Computed values

MoO$_{2}$Cl$_{2}$ adsorbed on hydroxylated m-HfO$_{2}$($\bar{1}$11), 2.3 terminal + 2.3 bridging OH nm⁻², molecularly adsorbed at 0.76 per nm² by RPBE-D3//r2SCAN+rVV10 (remark: not checked against measurements) -> E$_{ad}$ (negative values indicate attraction to the surface) -1.52 eV
O$_{3}$ adsorbate on an unpassivated Si$_{0.5}$Ge$_{0.5}$(100) substrate, p(2×2) buckled-dimer reconstruction, molecularly adsorbed at 0.82 per nm² by RPBE-D3//r2SCAN+rVV10 (remark: the same calculation in r2SCAN+rVV10 missed its lab check; one random arrangement of the alloy; at best metastable, as a reacted form is lower in r2SCAN+rVV10) -> E$_{ad}$ (negative values indicate attraction to the surface) -3.54 eV
SiMe3(NHSiMe3) adsorbed on α-cristobalite SiO2(101) with 4.9 single silanols per nm², molecularly adsorbed at 0.61 per nm² by rev-vdW-DF2//r2SCAN+rVV10 (remark: the same calculation in r2SCAN+rVV10 missed its lab check) -> E$_{ad}$ (negative values indicate attraction to the surface) -0.82 eV
PtF3 adsorbed on Si-terminated PtSi(011) (axes b < a < c) by optB88-vdW//rev-vdW-DF2 (remark: the same calculation in rev-vdW-DF2 missed its lab check; some starts fell apart, so it may be short-lived) -> adsorption energy, with more negative values meaning stronger binding -5.31 eV, ΔE$_{f}$ (vs. Pt(s), HF(g), H$_{2}$(g)) 0.20 eV
adsorbed Br atom on N-precovered Mo(110), N precoverage 8.0 × 10¹⁴ cm⁻², surface cell area 1.12 nm² by rev-vdW-DF2 (remark: this method missed its lab check on clean surfaces) -> adsorption energy, with more negative values meaning stronger binding -2.95 eV, weakening of adsorption relative to the clean surface (positive if weaker) 1.10 eV
SiCl2 adsorbed on Si-terminated C54-TiSi2(111) precovered with 17.6 Si per nm², 1.36 nm² cell by r2SCAN+rVV10//rev-vdW-DF2 (remark: the same calculation in rev-vdW-DF2 missed its lab check on clean surfaces; the surface itself rearranges; the layer rearranges into a lower form than its reference; the layer has a lower arrangement that the search missed; the search may have missed a lower arrangement of the layer) -> adsorption energy, with more negative values meaning stronger binding -3.12 eV, weakening of adsorption relative to the clean surface (positive if weaker) -0.91 eV
acetylacetone (enol) adsorbed on β-Si3N4(0001) with 6.0 NH2 and 6.0 NH per nm², molecularly adsorbed at 0.67 per nm² by r2SCAN+rVV10 (remark: not checked against measurements; at best metastable, as a reacted form is lower in r2SCAN+rVV10) -> E$_{ad}$ (negative values indicate attraction to the surface) -0.54 eV
InMe3 adsorbed on a free monolayer of MoS2, molecularly adsorbed at 0.72 per nm² by RPA+rSE@PBEsol//r2SCAN+rVV10 (remark: not checked against measurements) -> E$_{ad}$ (negative values indicate attraction to the surface) -0.57 eV
SnCl4 adsorbed on bare Ge(100), with buckled dimers (p(2×2)), coverage 0.78 per nm², intact by RPBE-D3//r2SCAN+rVV10 (remark: the same calculation in r2SCAN+rVV10 missed its lab check; partly dissociated, with a bond stretched by over 18%; the gap nearly closes, so it's sensitive to the cell and method; at best metastable, as a reacted form is lower in r2SCAN+rVV10) -> E$_{ad}$ (negative values indicate attraction to the surface) -2.77 eV
HfCp2Me2 adsorbed on hydroxylated anatase TiO2(001), with 4.7 terminal OH per nm², molecularly adsorbed at 0.78 per nm² by r2SCAN+rVV10 (remark: not checked against measurements; the real surface's reconstruction is left out) -> E$_{ad}$ (negative values indicate attraction to the surface) -0.82 eV
TiCl4 adsorbed on bare Co(0001), coverage 1.19 per nm², intact by r2SCAN+rVV10 (remark: this method missed its lab check) -> E$_{ad}$ (negative values indicate attraction to the surface) -2.69 eV
Zr(NEtMe)4 adsorbed on Ru(0001), with a full layer of H in fcc hollows, coverage 0.63 per nm², intact by rev-vdW-DF2 (remark: not checked against measurements) -> E$_{ad}$ (negative values indicate attraction to the surface) -1.00 eV
CH$_{3}$NCH$_{2}$ on Al-terminated RuAl(100) by rev-vdW-DF2 (remark: this method missed its lab check) -> adsorption energy, with more negative values meaning stronger binding -1.63 eV, reaction energy to form it from the gases CH$_{4}$, NH$_{3}$ and H$_{2}$ 1.47 eV
PH3 adsorbed on Si(100)-(2×1), with one Cl on each dimer atom, coverage 0.85 per nm², intact by RPA+rSE@PBEsol//r2SCAN+rVV10 (remark: not checked against measurements) -> E$_{ad}$ (negative values indicate attraction to the surface) -0.15 eV
trifluoroacetylacetone (enol) adsorbed on bare W(110), molecularly adsorbed at 0.88 per nm² by r2SCAN+rVV10 in VASP (remark: this method missed its lab check) -> E$_{ad}$ (negative values indicate attraction to the surface) -3.40 eV
NiCp2 adsorbed on bare Cu(111), molecularly adsorbed at 1.14 per nm² by rev-vdW-DF2 (remark: the same calculation in r2SCAN+rVV10 missed its lab check) -> E$_{ad}$ (negative values indicate attraction to the surface) -0.82 eV
TiI4 adsorbed on Si-terminated TiSi(210) (axes b < c < a) by rev-vdW-DF2 (remark: this method missed its lab check) -> adsorption energy, with more negative values meaning stronger binding -3.12 eV, ΔE$_{f}$ (vs. Ti(s), HI(g), H$_{2}$(g)) -7.61 eV
(2,4-dimethylpentadienyl)(ethylcyclopentadienyl)ruthenium adsorbed on bare TiN(100), molecularly adsorbed at 0.86 per nm² by vdW-DF2 (remark: the same calculation in r2SCAN+rVV10 missed its lab check) -> E$_{ad}$ (negative values indicate attraction to the surface) -0.74 eV
ZnEt2 adsorbed on bare bixbyite In2O3(111), molecularly adsorbed at 0.56 per nm² by rev-vdW-DF2//r2SCAN+rVV10 (remark: not checked against measurements; at best metastable, as a reacted form is lower in r2SCAN+rVV10) -> E$_{ad}$ (negative values indicate attraction to the surface) -0.93 eV
CH$_{3}$C(CH$_{3}$)O* on Rh(111) by rev-vdW-DF2 (remark: this method missed its lab check) -> adsorption energy, with more negative values meaning stronger binding -0.91 eV, reaction energy to form it from the gases CH$_{4}$, H$_{2}$O and H$_{2}$ 1.95 eV
CH$_{3}$C(CH$_{2}$)CH$_{3}$ adsorbed on Al-terminated γ-TiAl(110) by RPBE//rev-vdW-DF2 (remark: the same calculation in rev-vdW-DF2 missed its lab check) -> adsorption energy, with more negative values meaning stronger binding 0.09 eV, ΔE$_{form}$ (ref. CH$_{4}$(g) and H$_{2}$(g)) 3.76 eV
SiH2Cl2 adsorbed on Ni-terminated δ-Ni2Si(100) (axes b < a < c) precovered with 2.9 PF3 per nm², surface cell area 1.05 nm² by r2SCAN+rVV10//rev-vdW-DF2 (remark: the same calculation in rev-vdW-DF2 missed its lab check on clean surfaces; the layer rearranges into a higher form than its reference, and a lower one may exist; it may split as it lands) -> adsorption energy, with more negative values meaning stronger binding -1.69 eV, weakening of adsorption relative to the clean surface (positive if weaker) 0.46 eV
otherwise bare MgO(100) slab with adsorbed GaMe3, molecularly adsorbed at 0.71 per nm² by rev-vdW-DF2//r2SCAN+rVV10 (remark: not checked against measurements) -> E$_{ad}$ (negative values indicate attraction to the surface) -1.05 eV
SiMe3(NHSiMe3) adsorbed on bare amorphous InGaZnO4, coverage 0.86 per nm², intact by ωB97M-V//r2SCAN+rVV10 (remark: not checked against measurements; one small patch, and a learned potential made the glass; a bond of the surface opens) -> E$_{ad}$ (negative values indicate attraction to the surface) -2.28 eV
adsorbed SiF$_{4}$ on clean Cu$_{2}$O(111), molecularly adsorbed at 0.81 per nm² by r2SCAN+rVV10 (remark: not checked against measurements; distant slab atoms move, so it may depend on the cell's size; the surface is metastable, as it has a lower form) -> E$_{ad}$ (negative values indicate attraction to the surface) -0.92 eV
SiH2(NEt2)2 adsorbed on hydroxylated α-Al2O3(0001), with 15.3 bridging OH per nm², molecularly adsorbed at 0.73 per nm² by RPBE-D3//r2SCAN+rVV10 (remark: not checked against measurements) -> E$_{ad}$ (negative values indicate attraction to the surface) -0.94 eV
adsorbed MoO$_{2}$Cl$_{2}$ on the Mo–Si-terminated t-MoSi$_{2}$(110) surface (t = tetragonal) by RPBE//rev-vdW-DF2 (remark: the same calculation in rev-vdW-DF2 missed its lab check) -> adsorption energy, with more negative values meaning stronger binding -1.93 eV, reaction energy to form it from solid molybdenum and gaseous HCl, H$_{2}$O and H$_{2}$ -2.67 eV
pyridine adsorbed on AlN(0001), with NH2 on three in four of the top Al atoms and NH3 on the rest, molecularly adsorbed at 1.00 per nm² by RPBE-D3//r2SCAN+rVV10 (remark: not checked against measurements; the slab has an unscreened polarization field) -> E$_{ad}$ (negative values indicate attraction to the surface) -0.53 eV
atomic F adsorbed on bare CoSi2(111), ending in a Si-Co-Si trilayer, adsorbate density 0.91 nm^-2 by RPBE (remark: not checked against measurements) -> E$_{ad}$ (negative values indicate attraction to the surface) -4.66 eV, adsorption energy per half F$_{2}$ molecule consumed, free F$_{2}$ as reference -3.67 eV
NH$_{3}$ on rutile SnO$_{2}$(110) with a fluorinated surface of 4.7 terminal and 4.7 bridging F per nm², molecularly adsorbed at 0.78 per nm² by rev-vdW-DF2//r2SCAN+rVV10 (remark: not checked against measurements; depends on the slab's thickness) -> E$_{ad}$ (negative values indicate attraction to the surface) -1.08 eV
Al(CH$_{3}$)F$_{2}$(ads) on IrAl(110) with Al/Ir termination by RPBE//rev-vdW-DF2 (remark: the same calculation in rev-vdW-DF2 missed its lab check) -> adsorption energy, with more negative values meaning stronger binding -1.30 eV, reaction energy to form it from solid aluminum and gaseous CH$_{4}$, HF and H$_{2}$ -3.18 eV
HI* on Al/Ni-terminated NiAl(110) precovered with 4.3 I*/nm², surface cell area 0.94 nm² by rev-vdW-DF2 (remark: this method missed its lab check on clean surfaces) -> adsorption energy, with more negative values meaning stronger binding -0.24 eV